Formula	Functional	Remark	Result
the gas-phase reaction GaH2(CF3) → GaH2 + CF3	PBE0-D3(BJ)	-	initial-state Ga-C bond length for the ligand that is lost 2.025 angstrom; cumulative Wiberg-Mayer bond order of the leaving ligand to the remaining fragment 0.79; relaxed force constant of the bond that breaks 201 N/m; sum of Bader atomic charges over the leaving ligand in the reactant -0.53 e; non-ZPE-corrected dissociation energy to fragments in their unrelaxed geometries 326 kJ mol⁻¹
gas-phase reaction GaBr3(C2H4) → GaBr3 + C2H4	PBE0-D3(BJ)	a ligand is only loosely held	initial-state Ga-C bond length for the ligand that is lost 2.601 angstrom; cumulative Wiberg-Mayer bond order of the leaving ligand to the remaining fragment 0.30; sum of Bader atomic charges over the leaving ligand in the reactant 0.12 e; non-ZPE-corrected dissociation energy to fragments in their unrelaxed geometries 66 kJ mol⁻¹